Simulation summary

TASK gives trigonal TlMgInCl₆ (P312, #149) a directionally averaged hole effective mass (harmonic mean) of 0.942 m_0.
r²SCAN predicts that Fe2BiNbO6 (R3) has a directionally averaged hole effective mass (harmonic mean) of 7.663 m_0 and a maximum site-projected spin moment of 3.610 μ_B.
PBEsol gives cubic Zn₂ZrO₄ (Fd-3m, #227) (remark: doubtful) a directionally averaged hole effective mass (harmonic mean) of 1.257 m_0.
PBEsol predicts that rhombohedral MgAl₄As₄Se (R3m, #160) has a directionally averaged hole effective mass (harmonic mean) of 0.309 m_0.
PBEsol predicts that trigonal ScNaTe₂ (P-3m1, #164) has a directionally averaged hole effective mass (harmonic mean) of 0.250 m_0, a Hill shear modulus of 21.13 GPa, a polycrystalline Young's modulus (Hill) of 52.86 GPa, an elastic tensor component C11 of 68.33 GPa and an elastic tensor component C12 of 24.65 GPa.
LDA gives monoclinic ordered SiTe₁.₅S₀.₅ (C2, #5) a directionally averaged hole effective mass (harmonic mean) of 0.770 m_0.
PBEsol gives monoclinic HgZn₃Te₃S (Cm, #8) (remark: doubtful: the gap is so narrow that the bands may be inverted) a directionally averaged hole effective mass (harmonic mean) of 0.140 m_0.
r²SCAN predicts that Pb3S2Se (Cmcm) has a directionally averaged hole effective mass (harmonic mean) of 0.146 m_0.
LDA (VWN) gives cubic KCdIrH₆ (F-43m, #216) (remark: doubtful) a directionally averaged hole effective mass (harmonic mean) of 3.687 m_0.
vdW-DF2 predicts that Rb2LaBiTe4 (P2/m) has a directionally averaged hole effective mass (harmonic mean) of 0.590 m_0.
PBEsol predicts that monoclinic Cs₃La₃S₃Te₂Se (Cm, #8) has a directionally averaged hole effective mass (harmonic mean) of 0.667 m_0, a Hill shear modulus of 18.18 GPa, a polycrystalline Young's modulus (Hill) of 46.23 GPa, a ν (Hill average) of 0.271 and a polycrystalline longitudinal sound velocity of 3.438 km s⁻¹.
r²SCAN predicts that rhombohedral Na₂TaBiO₆ (R3, #146) has a directionally averaged hole effective mass (harmonic mean) of 3.703 m_0.
r²SCAN predicts that monoclinic Ba₄Pb₂BiAsSb₂ (Pm, #6) has a directionally averaged hole effective mass (harmonic mean) of 0.523 m_0.
r²SCAN+D3(BJ) gives tetragonal ordered Mg₀.₆Zn₀.₄Se (I-4m2, #119) a directionally averaged hole effective mass (harmonic mean) of 0.462 m_0.
HLE16 gives rhombohedral CdGaAsSe (R3m, #160) a directionally averaged hole effective mass (harmonic mean) of 0.151 m_0.
r²SCAN predicts that tetragonal ordered ZnSe₀.₄Te₀.₆ (I-4m2, #119) has a directionally averaged hole effective mass (harmonic mean) of 0.259 m_0.
WC gives monoclinic Na₂Pt₂P₂SO₇ (Cm, #8) (remark: doubtful) a directionally averaged hole effective mass (harmonic mean) of 3.673 m_0.
MS-PBEl gives triclinic Ag₂Ga₂SeSTe₂ (P1, #1) a directionally averaged hole effective mass (harmonic mean) of 0.174 m_0.
PBEsol predicts that YNbO4 (Cmcm) (remark: doubtful) has a directionally averaged hole effective mass (harmonic mean) of 2.139 m_0.
LDA predicts that hexagonal Al₃PAs₂ (P6₃mc, #186) has a directionally averaged hole effective mass (harmonic mean) of 0.310 m_0.
PBEsol predicts that trigonal TiSn₃S₅Se₃ (P3m1, #156) (remark: doubtful: the gap is so narrow that the bands may be inverted) has a directionally averaged hole effective mass (harmonic mean) of 0.204 m_0.
r²SCAN+rVV10+SOC predicts that monoclinic Rb₂KInBr₄ (P2/m, #10) (remark: doubtful) has a directionally averaged hole effective mass (harmonic mean) of 1.849 m_0.
vdW-DF-C09 gives orthorhombic InGaB₂N₄ (Amm2, #38) a directionally averaged hole effective mass (harmonic mean) of 0.521 m_0.
r²SCAN predicts that orthorhombic Ga₂AlP₂As (Imm2, #44) has a directionally averaged hole effective mass (harmonic mean) of 0.283 m_0.